Calculated properties

| Formula | Space group | System | Method | Result |
|---|---|---|---|---|
| BaTh3P4 | Pm-3m | wavelength: 633, thickness: 10 | DFT-PBEsol | CIE 1976 a,b chroma 2; total solar absorptance of a smooth, flat surface 62 %; visible light transmission (VLT) at 10 nm film thickness 44 %; spectral width of the hyperbolic region 0.00 eV; ΔR between polarizations at 633 nm 0 points |
| CaSn3 | Pm-3m, #221 | wavelength: 633, thickness: 10 | DFT-PBE | CIE 1976 a,b chroma 5; total solar absorptance of a smooth, flat surface 17 %; luminous transmittance T_lum at a film thickness of 10 nm 23 %; spectral width of the hyperbolic region 0.00 eV |
| CaPt2Si2 | I4/mmm | wavelength: 633, thickness: 10 | DFT-PBEsol | CIE 1976 a,b chroma 20; total solar absorptance of a smooth, flat surface 38 %; visible light transmission (VLT) at 10 nm film thickness 45 %; spectral width of the hyperbolic region 0.00 eV; ΔR between polarizations at 633 nm 7 points; average 400–700 nm optical absorption per particle volume for a small spherical nanoparticle in water 27.4 μm² per μm³ |
| BaSn3 | Pm-3m, #221 | wavelength: 532, thickness: 10 | DFT-PBE | CIE 1976 a,b chroma 2; total solar absorptance of a smooth, flat surface 21 %; visible light transmission (VLT) at 10 nm film thickness 23 %; spectral width of the hyperbolic region 0.00 eV; ΔR between polarizations at 532 nm 0 points |
| SrPtCd | P-62m, #189 | wavelength: 633, thickness: 10 | DFT (r2SCAN) | CIE 1976 a,b chroma 16; total solar absorptance of a smooth, flat surface 41 %; visible light transmission (VLT) at 10 nm film thickness 37 %; spectral width of the hyperbolic region 0.00 eV; ΔR between polarizations at 633 nm 19 points |
| Mg2Cu | Pnma | wavelength: 633, thickness: 10 | DFT (r2SCAN) | CIE 1976 a,b chroma 2; total solar absorptance of a smooth, flat surface 13 %; visible light transmission (VLT) at 10 nm film thickness 28 %; spectral width of the hyperbolic region 0.00 eV; ΔR between polarizations at 633 nm 3 points; average 400–700 nm optical absorption per particle volume for a small spherical nanoparticle in water 8.6 μm² per μm³ |
| Ba4PtHg3 | Im-3m, #229 | wavelength: 800, thickness: 10 | DFT-PBEsol | CIE 1976 a,b chroma 8; total solar absorptance of a smooth, flat surface 40 %; luminous transmittance T_lum at a film thickness of 10 nm 36 %; spectral width of the hyperbolic region 0.00 eV |
| WBeB | P63/mmc, #194 | wavelength: 633, thickness: 10 | DFT-PBEsol | CIE 1976 a,b chroma 13; total solar absorptance of a smooth, flat surface 40 %; visible light transmission (VLT) at 10 nm film thickness 21 %; spectral width of the hyperbolic region 0.00 eV; ΔR between polarizations at 633 nm 4 points |
| UFe2SiC | Cmcm, #63 | wavelength: 450, thickness: 10 | DFT-PBEsol | CIE 1976 a,b chroma 8; total solar absorptance of a smooth, flat surface 42 %; visible light transmission (VLT) at 10 nm film thickness 22 %; spectral width of the hyperbolic region 0.00 eV; ΔR between polarizations at 450 nm 12 points |
| Ca2PtAuAs2 | P-6m2 | wavelength: 633, thickness: 10 | r2SCAN+rVV10 | CIE 1976 a,b chroma 6; total solar absorptance of a smooth, flat surface 54 %; visible light transmission (VLT) at 10 nm film thickness 39 %; spectral width of the hyperbolic region 0.43 eV; ΔR between polarizations at 633 nm 11 points |
| BaCaTl | I4mm | wavelength: 532, thickness: 10 | DFT-PBEsol | CIE 1976 a,b chroma 5; total solar absorptance of a smooth, flat surface 37 %; visible light transmission (VLT) at 10 nm film thickness 40 %; spectral width of the hyperbolic region 0.00 eV; ΔR between polarizations at 532 nm 1 points |
| SrSn3Sb4 | Pm-3m, #221 | wavelength: 633, thickness: 10 | DFT-PBE | CIE 1976 a,b chroma 5; total solar absorptance of a smooth, flat surface 19 %; luminous transmittance T_lum at a film thickness of 10 nm 30 %; spectral width of the hyperbolic region 0.00 eV |
| LiMg2Ga | Fm-3m | wavelength: 250, thickness: 10 | DFT-PBE | CIE 1976 a,b chroma 2; total solar absorptance of a smooth, flat surface 28 %; luminous transmittance T_lum at a film thickness of 10 nm 9 %; spectral width of the hyperbolic region 0.00 eV |
| ScTiRh5P2 | P4/mmm, #123 | wavelength: 405, thickness: 10 | DFT (r2SCAN) | CIE 1976 a,b chroma 1; total solar absorptance of a smooth, flat surface 40 %; visible light transmission (VLT) at 10 nm film thickness 13 %; spectral width of the hyperbolic region 0.00 eV; ΔR between polarizations at 405 nm 4 points |
| SrPt2Ge2 | I4/mmm, #139 | wavelength: 633, thickness: 10 | DFT-PBE | CIE 1976 a,b chroma 12; total solar absorptance of a smooth, flat surface 42 %; visible light transmission (VLT) at 10 nm film thickness 44 %; spectral width of the hyperbolic region 0.00 eV; ΔR between polarizations at 633 nm 8 points |
| Heusler YPd2In | - | wavelength: 633, thickness: 10 | DFT-PBEsol | CIE 1976 a,b chroma 27; total solar absorptance of a smooth, flat surface 35 %; luminous transmittance T_lum at a film thickness of 10 nm 62 %; spectral width of the hyperbolic region 0.00 eV |
| Li2AlSb | F-43m, #216 | wavelength: 250, thickness: 10 | DFT-PBEsol | CIE 1976 a,b chroma 13; total solar absorptance of a smooth, flat surface 31 %; visible light transmission (VLT) at 10 nm film thickness 23 %; spectral width of the hyperbolic region 0.00 eV; ΔR between polarizations at 250 nm 0 points |
| Ti3Ir2B2 | Cmmm | wavelength: 633, thickness: 10 | DFT (r2SCAN) | CIE 1976 a,b chroma 3; total solar absorptance of a smooth, flat surface 42 %; luminous transmittance T_lum at a film thickness of 10 nm 18 %; spectral width of the hyperbolic region 0.36 eV |
| Sr2Pt2SiP | P-6m2, #187 | wavelength: 633, thickness: 10 | DFT (r2SCAN) | CIE 1976 a,b chroma 4; total solar absorptance of a smooth, flat surface 43 %; luminous transmittance T_lum at a film thickness of 10 nm 53 %; spectral width of the hyperbolic region 1.27 eV |
| In3NbS2 | P-6m2 | wavelength: 886, thickness: 10 | DFT (r2SCAN) | CIE 1976 a,b chroma 3; total solar absorptance of a smooth, flat surface 30 %; luminous transmittance T_lum at a film thickness of 10 nm 38 %; spectral width of the hyperbolic region 0.00 eV |
| Li2MgIn3 | Pmma, #51 | wavelength: 190, thickness: 10 | DFT (r2SCAN) | CIE 1976 a,b chroma 1; total solar absorptance of a smooth, flat surface 22 %; visible light transmission (VLT) at 10 nm film thickness 16 %; spectral width of the hyperbolic region 0.00 eV; ΔR between polarizations at 190 nm 1 points |
| L12 Cu3Al | - | wavelength: 800, thickness: 10 | DFT-PBEsol | CIE 1976 a,b chroma 9; total solar absorptance of a smooth, flat surface 23 %; visible light transmission (VLT) at 10 nm film thickness 40 %; spectral width of the hyperbolic region 0.00 eV; ΔR between polarizations at 800 nm 0 points |
| Zr2Nb3 | I4/mmm, #139 | wavelength: 633, thickness: 10 | DFT-PBE | CIE 1976 a,b chroma 2; total solar absorptance of a smooth, flat surface 31 %; luminous transmittance T_lum at a film thickness of 10 nm 27 %; spectral width of the hyperbolic region 0.00 eV |
| Sr2GaSiC6 | P-6m2 | wavelength: 800, thickness: 10 | DFT-PBEsol | CIE 1976 a,b chroma 5; total solar absorptance of a smooth, flat surface 49 %; visible light transmission (VLT) at 10 nm film thickness 42 %; spectral width of the hyperbolic region 0.00 eV; ΔR between polarizations at 800 nm 29 points |
| CsTlPo4 | P4/mmm, #123 | wavelength: 633, thickness: 10 | DFT-PBE | CIE 1976 a,b chroma 20; total solar absorptance of a smooth, flat surface 35 %; visible light transmission (VLT) at 10 nm film thickness 80 %; spectral width of the hyperbolic region 2.45 eV; ΔR between polarizations at 633 nm 65 points |
| PtZnSn | F-43m, #216 | wavelength: 633, thickness: 10 | DFT-PBE | CIE 1976 a,b chroma 23; total solar absorptance of a smooth, flat surface 27 %; luminous transmittance T_lum at a film thickness of 10 nm 52 %; spectral width of the hyperbolic region 0.00 eV |
| 1T-palladium diselenide | - | wavelength: 633, thickness: 10 | DFT (r2SCAN) | CIE 1976 a,b chroma 1; total solar absorptance of a smooth, flat surface 29 %; visible light transmission (VLT) at 10 nm film thickness 15 %; spectral width of the hyperbolic region 0.00 eV; ΔR between polarizations at 633 nm 8 points; average 400–700 nm optical absorption per particle volume for a small spherical nanoparticle in water 10.9 μm² per μm³ |
| PdPb | P63/mmc, #194 | wavelength: 633, thickness: 10 | DFT-PBEsol | CIE 1976 a,b chroma 11; total solar absorptance of a smooth, flat surface 26 %; luminous transmittance T_lum at a film thickness of 10 nm 35 %; spectral width of the hyperbolic region 0.00 eV |
| Nb6RuPd | Pm-3 | wavelength: 633, thickness: 10 | DFT (r2SCAN) | CIE 1976 a,b chroma 2; total solar absorptance of a smooth, flat surface 31 %; visible light transmission (VLT) at 10 nm film thickness 11 %; spectral width of the hyperbolic region 0.00 eV; ΔR between polarizations at 633 nm 0 points; average 400–700 nm optical absorption per particle volume for a small spherical nanoparticle in water 9.2 μm² per μm³ |
| CaSbTe2 | P4/mmm | wavelength: 800, thickness: 10 | DFT-PBEsol | CIE 1976 a,b chroma 15; total solar absorptance of a smooth, flat surface 30 %; visible light transmission (VLT) at 10 nm film thickness 51 %; spectral width of the hyperbolic region 0.00 eV; ΔR between polarizations at 800 nm 3 points |
| HfTaPb5Te | P4/nmm, #129 | wavelength: 633, thickness: 10 | r2SCAN+rVV10 | CIE 1976 a,b chroma 1; total solar absorptance of a smooth, flat surface 29 %; visible light transmission (VLT) at 10 nm film thickness 17 %; spectral width of the hyperbolic region 0.04 eV; ΔR between polarizations at 633 nm 4 points |
| AgAl4 | P63/mmc, #194 | wavelength: 633, thickness: 10 | r2SCAN+rVV10 | CIE 1976 a,b chroma 2; total solar absorptance of a smooth, flat surface 14 %; luminous transmittance T_lum at a film thickness of 10 nm 8 %; spectral width of the hyperbolic region 0.00 eV |